First-principles data

[ωB97X-D3(BJ)] transition state of the gas-phase protolysis ScCp2Cl + HCOOH → Sc(HCOO)Cp2 + HCl, singlet pathway: r_Sc–Cl (breaking bond) = 2.90 Å, Mayer bond order of the breaking Sc–Cl bond = 0.36, r_H–O (breaking bond) = 1.53 Å, Mayer bond order of the breaking H–O bond = 0.09, forming Sc–O bond length = 2.19 Å, Mayer's bond order for the nascent scandium-oxygen bond = 0.78
[ωB97X-D3(BJ)] gaseous ScCl2(NHtBu), name: (tert-butylamido)dichloroscandium: r(Sc-Cl) (center to ligand) = 2.310 Å, distance between Sc and N = 1.936 Å, angle subtended at Sc by two Cl atoms = 125 deg, smallest Cl–Sc–N valence angle = 112 deg, maximum Cl-Sc-N angle = 123 deg
[ωB97X-D3(BJ)] initial complex formed between Sc(NH2)Cl2 and NH3 in the gas phase before protolytic cleavage to Sc(NH2)2Cl and HCl, 2S+1 = 1: Sc–Cl distance (bond broken in the reaction) = 2.33 Å, Mayer bond order for the scandium–chlorine bond that undergoes cleavage in the reaction = 0.96, H–N distance (bond broken in the reaction) = 1.02 Å, Mayer bond order for the hydrogen–nitrogen bond that undergoes cleavage in the reaction = 0.96, Sc-N bond distance (bond that forms during the reaction) = 2.28 Å, Mayer bond order of the Sc–N bond formed in the reaction = 0.39
[ωB97X-D3(BJ)] gas-phase abstraction ScCp2Cl + H → ScCp2 + HCl: length of the first reactant's scandium–chlorine bond undergoing reaction = 2.37 Å, Mayer bond order of the reacting Sc-Cl bond in the first reactant = 1.00, net charge on the Sc atom in reactant 1 by Hirshfeld partitioning = 0.44 e
[ωB97X-D3(BJ)] gaseous ScCl2(NEt2), name: dichloro(diethylamido)scandium: r(Sc-Cl) (center to ligand) = 2.318 Å, distance between Sc and N = 1.940 Å, angle subtended at Sc by two Cl atoms = 124 deg, bond angle ∠(Cl–Sc–N) = 117 deg